DFT results

Li₂ZrGeTe₄ (P2/m)
functional: r2SCAN+rVV10
wavelength of the dip in reflectivity: 520 nm
minimum reflectance of the dip: 31 %

Sr₃Pd₆As₄P₂ (Immm)
functional: r2SCAN
wavelength of the dip in reflectivity: 510 nm
minimum reflectance of the dip: 37 %

La4O3N (Pm-3m)
functional: r2SCAN
wavelength of the dip in reflectivity: 430 nm
minimum reflectance of the dip: 8 %

La₃ScTe₄ (Cmmm)
functional: r2SCAN+rVV10
wavelength of the dip in reflectivity: 490 nm
minimum reflectance of the dip: 13 %

Ca₂RhIrSi₂ (Ibam)
functional: r2SCAN
wavelength of the dip in reflectivity: 410 nm
minimum reflectance of the dip: 31 %

Cu₅AgAu₂ (Pbam)
functional: r2SCAN
wavelength of the dip in reflectivity: 400 nm
minimum reflectance of the dip: 43 %

Mg₂Sb (C2/m)
functional: r2SCAN
wavelength of the dip in reflectivity: 520 nm
minimum reflectance of the dip: 42 %

LaAl6 (P4/nbm)
functional: r2SCAN
wavelength of the dip in reflectivity: 640 nm
minimum reflectance of the dip: 63 %